Simulation summary

## ZnCuSn2O6 (space group R3)
rMS-RPBEl results
calculated band gap: 0.00 eV

## Fr3HI2 (space group No. 164)
DFT (PBEsol) results
average volume per atom: 49.5 Å³/atom

## helium (space group No. 225), external pressure of 4 GPa
HSE06+D3 results
D_calc: 0.787 g cm⁻³

## In2Ca3As4 (space group No. 12)
HISS+SOC results
calculated band gap: 1.05 eV